Calculated properties

formula; system; functional; atoms-in-molecules (AIM) charge of one germanium atom 0.7 Å from the defect's center [e]; q_Bader(Ge) averaged over 3 atoms 2.6 Å from the defect center [e]; Ge Bader charge averaged over 3 atoms of the type with the lower signed value among 2 types 4.0 Å from the defect center [e]; average Bader charge of 3 Ge atoms 4.0 Å from the defect center (higher-valued of 2 types at that distance) [e]; q_Bader(Ge) averaged over 4 atoms 4.7 Å from the defect center [e]; atoms-in-molecules (AIM) charge of one germanium atom 6.2 Å from the defect's center [e]
Ge; arsenic–hydrogen complex (As_Ge–H_i), 0 charge state, lattice parameters fixed at experimental values; DFT-r2SCAN; 0.27; 0.01; 0.04; 0.11; 0.01; -0.01